Computed values

## γ-Zr(H2PO4)(PO4)·2H2O
r2SCAN meta-GGA results
refractive indices for light polarised (at θ = 1° from z and φ = 0° from x): 1.556
refractive indices for light polarised (along b): 1.572
refractive indices for light polarised (at θ = 89° from z and φ = 180° from x): 1.617

## CuSCN (P63mc)
r2SCAN meta-GGA results
refractive indices for light polarised (across c): 1.938
refractive indices for light polarised (along c): 2.500

## Cu3TaTe3Se (R3m)
r2SCAN meta-GGA results
refractive indices for light polarised (across c): 2.916
refractive indices for light polarised (along c): 2.829

## CuAl2AsSe2 (I-4m2)
r2SCAN meta-GGA results
refractive indices for light polarised (across c): 2.695
refractive indices for light polarised (along c): 2.743